| formula | symmetry | theory | formation energy from the elements [eV/atom] |
|---|---|---|---|
| TaSe₂ (tantalum diselenide) | Pnnm, orthorhombic | DFT (PBE) | -0.6 |